First-principles data

formula  system  theory  remark  Bader charge of Ta (ground state) [e]  Bader charge of Ta (with the core hole, counting its charge) [e]
bare Ta(110)  surface Ta atom (bonded to 10 Ta, and to O of the adsorbate; 0.1 Å above the adsorbate-free surface's top heavy atom) beside reacted AlMe2(OiPr) (split into C5H12AlO (on Ta) and H (on Ta)), coverage 0.81 per nm²  r²SCAN on r²SCAN+rVV10 geometries  other products may be lower  0.20  -0.53